Simulation summary

Compound & Space group & Case & Functional & Remark & Result \\
\hline
α-aluminum oxide & R-3c, no. 167 & chromium replacing aluminum, total magnetic moment 4 μB for q = -1 and 5 μB for q = -2 & HSE & - & E(−/2−) - E_VBM 7.77 eV; E_CBM - E(−/2−) 0.35 eV \\
the reaction MoCl4(g) + 4 SiH3CH3(g) → MoSi2(s) + 2 SiCl2(g) + 6 H2(g) + 4 CH3(g) & - & - & ωB97M(2) with measured sublimation enthalpies and rev-vdW-DF2's formation energy of the solid & the same calculation in ωB97M-V missed its lab check & ΔHr at 298 K 6.37 eV \\
gas-phase ion-pair dissociation e⁻ + SnClI → SnI⁺ + Cl⁻ + e⁻ & - & - & PBE0-D3(BJ)//ωB97X-D3(BJ) & not checked against measurements & 0 K thermochemical limit for the reaction 7.31 eV \\
single Rh atom on freestanding pristine monolayer GaSe & - & saddle-point geometry for through-sheet diffusion & r2SCAN+rVV10 & - & perpendicular distance from the mid-plane of the sheet 2.83 angstrom; q_Bader(Rh) -0.03 e; Hirshfeld magnetic moment of Rh 0.78 μ_B; net spin magnetization 1 μ_B; shortest Rh–Ga interatomic distance 2.26 angstrom; shortest Rh–Se interatomic distance 2.39 angstrom \\
amorphous MoO3 with 4.1 OH/nm² (model of the native oxide on Mo) & - & reaction H2 → H* + H*, 1.46 nm² slab cell, gas phase at 10 Pa & transition-state theory on r2SCAN+rVV10 & this method missed its lab check on barriers; one patch of a glass that a learned potential made; the product can fall back, so it assumes a further step that takes 1 s; with estimated vibrations & log10 of the site-normalized net reaction rate in s⁻¹ at 150 °C, with competing channels neglected -24.9; log10 of the site-normalized net reaction rate in s⁻¹ at 250 °C, with competing channels neglected -22.3; log10 of the site-normalized net reaction rate in s⁻¹ at 350 °C, with competing channels neglected -20.6; log10 of the site-normalized net reaction rate in s⁻¹ at 450 °C, with competing channels neglected -19.4 \\
further O atom added to Mo(110) with an existing O coverage of 9.1 atoms nm⁻² & - & slab area 1.75 × 10⁻¹⁴ cm² per cell & rev-vdW-DF2 & - & shortest O-Mo distance (adsorbate O, surface Mo) 2.00 angstrom \\
amorphous phase of In-Ga-Zn-O with 3:1:2 cation stoichiometry & - & In atom (bonded to 6 O at 2.08 to 2.43 Å), non-defective cell, melt-quench realization 7 & HSE06 on r2SCAN geometries & such values missed their lab check, which had only other elements; a learned potential made the glass & ¹¹⁵In NQCC (C_Q) 262 MHz \\
cleavage of the SnO–OH bond in gas-phase SnO(OH) & - & - & CCSD(T)//ωB97X-D3(BJ) & not checked against measurements & BDE at 0 K 1.74 eV \\
Al(CH3)3 + OH → Al(CH2)(CH3)2 + H2O (abstraction, gas phase) & - & - & CCSD(T)//ωB97X-D3(BJ) & the same calculation in ωB97M-V missed its lab check on activation energies; the saddle lies below the separated products & activation enthalpy at 298 K relative to the separated reactants on the doublet surface -106.4 kJ/mol \\
hydroxylated monoclinic ZrO2(-111) with 4.5 μ-OH per nm², after adsorbing 3.0 HF/nm² & - & periodic surface cell, 1.33 nm² in area & r2SCAN+rVV10 & a rebuilt layer, which a real surface needn't reach; from a provisional projection & avg. ICOHP (Zr–O back bonds, intact), before modification, surface Zr binding 1 added F -4.25 eV; bond-averaged ICOHP for intact back bonds from surface Zr with 1 added F to neighboring O, after modification -3.91 eV \\
monoclinic hafnia & - & interstitial titanium, total magnetic moment 1 μB for q = +1 and 0 μB for q = 0 & DD-r2SCAN & the spin is unsure; such barriers missed their lab check, and real ones can be far lower & classical electron capture barrier at charge +1 from the configuration coordinate diagram 0.02 eV; Marcus activation energy for electron capture by the defect in charge state +1 0.01 eV \\
BAs & F-43m & perfect 60° dislocation, Burgers vector 1/2⟨110⟩, line along ⟨110⟩, glide plane (111), core structure: glide set, with a 5/7 ring and a single period, dipole array with cores 17 Å apart & r²SCAN & the same calculation in HSE06 missed its lab check; the cell has little or no gap, so it may not be converged; bands overlap or are partly filled & highest occupied level relative to the bulk VBM, over both cores (bulk band gap 1.4 eV) 0.47 eV; lowest unoccupied state above the bulk valence band maximum, over both dislocation cores, for a bulk band gap of 1.4 eV 0.56 eV \\